Calculated properties

| Crystal | Symmetry | Theory | Stiffness coefficient c<sub>46</sub> [GPa] |
|---|---|---|---|
| SnTaSe<sub>4</sub> | No. 12 | r2SCAN+rVV10 | -14.8 |